| crystal | system | method | remark | binding energy of the Pd 3d5/2 photoemission line (zero at the Fermi level, calibrated using one measured line) [eV] | Pd 3d5/2 BE shift from the substrate signal [eV] |
|---|---|---|---|---|---|
| clean Pd(111) surface | surface Pd atom (bonded to 9 Pd, and to C of the adsorbate; 0.2 Å above the adsorbate-free surface's top heavy atom; one of 2 alike) beside reacted InMe3 (split into CH3In (on Pd) and 2 × CH3 (on Pd)), adsorption density 0.95 nm⁻² | PBEsol ΔSCF on r2SCAN+rVV10 geometries | its lab check passed, but had no case like this; other products may be lower | 335.74 | 0.65 |